DFT results

## Rb2O2 (rubidium peroxide) (Immm, orthorhombic)
r²SCAN results
magnetization M: 0.00 μB per atom

## sodium palladium phosphide Na2PdP2 (Pbca, orthorhombic)
r²SCAN+rVV10 results
magnetization M: 0.00 μB per atom

## sodium copper antimonide Na2CuSb (F-43m, cubic)
HSE06 results
E_form: -0.26 eV atom⁻¹

## Cs2TiBi2 (Ibam)
PBE results
average volume per atom: 48.2 Å3/atom

## Zn3As2 (P-4m2)
HSE06 results
crystal density: 5.60 g cm⁻³
formation energy with respect to competing phases: 39 meV per atom
experiment: Zn3As2 (phase not stated): density 5.53 g/cm³ (300 K)

## HBO2 (Cc)
r²SCAN+rVV10 results
magnetization M: 0.00 μB per atom

## yttrium silver sulfide YAgS2 (R3m, rhombohedral)
HSE06 results
calculated band gap: 2.67 eV

## calcium samarium beryllium oxide CaSm2BeO5 (Pmc21, orthorhombic)
HSE06 results
remark: 4f levels left out
calculated band gap: 5.67 eV